formula, space group, case, expt., method, result
Mo2IrNi, P4/mmm, -, -, HSE, density of states N(E) averaged over approximately EF ± 0.2 eV 0.445 states/eV per atom; mean Fermi velocity ⟨vF⟩ 6.128 10⁵ m/s
TiW2Ru, Immm, -, -, HSE, density of states N(E) averaged over approximately EF ± 0.2 eV 0.422 states/eV per atom; mean Fermi velocity ⟨vF⟩ 6.462 10⁵ m/s
LaCd2, P6/mmm, -, -, LDA+SOC, density of states N(E) averaged over approximately EF ± 0.2 eV 0.680 states/eV per atom; mean Fermi velocity ⟨vF⟩ 5.010 10⁵ m/s
Pd4Si, Cmmm, -, "Pd4Si (amorphous): shear modulus = 35 GPa, Young's modulus = 87 GPa, Poisson's ratio = 0.416 (293 K)", GGA-PBEsol, density of states N(E) averaged over approximately EF ± 0.2 eV 0.428 states/eV per atom; Hill shear modulus 61.27 GPa; VRH Young's modulus 165.8 GPa; ν_VRH 0.353; polycrystalline longitudinal elastic wave velocity vl 5.156 km/s; aggregate shear-wave velocity VS 2.458 km/s
FeCu4S4, I-42m, -, -, rVV10+SOC, density of states N(E) averaged over approximately EF ± 0.2 eV 0.357 states/eV per atom; highest spin moment of any atom 2.936 Bohr magnetons; maximum on-site orbital magnetic moment (absolute value) 0.017 Bohr magnetons
AgIn, P4/nmm, -, -, WC, density of states N(E) averaged over approximately EF ± 0.2 eV 0.399 states/eV per atom
MoP2, C2/m, "ε_biax = +3% in the (001) plane, all other strains zero", -, HSE, density of states N(E) averaged over approximately EF ± 0.2 eV 0.164 states/eV per atom; strain energy 35.31 meV per atom; mean in-plane stress σ∥ (positive = tensile) 12.24 GPa
Mg4Pd3In, P4/mmm, on the lattice of Mg4Ag3In, -, GGA-PBEsol, density of states N(E) averaged over approximately EF ± 0.2 eV 0.381 states/eV per atom
MoRu2Ni, P4/mmm, -, -, r²SCAN+rVV10, density of states N(E) averaged over approximately EF ± 0.2 eV 0.597 states/eV per atom; mean Fermi velocity ⟨vF⟩ 4.986 10⁵ m/s
Zr3S5Te, P3m1, -1.5% strain applied along the [11-20] axis, -, rVV10, "density of states N(E) averaged over approximately EF ± 0.2 eV 0.239 states/eV per atom; strain energy 1.701 meV per atom; uniaxial stress (+ tensile, − compressive) -1.462 GPa"
MgAu3B, Amm2, keeping the MgRh3B lattice, -, HISS, density of states N(E) averaged over approximately EF ± 0.2 eV 0.359 states/eV per atom
HfTiAuCu, P4mm, -, -, LDA, density of states N(E) averaged over approximately EF ± 0.2 eV 0.535 states/eV per atom; mean Fermi velocity ⟨vF⟩ 4.311 10⁵ m/s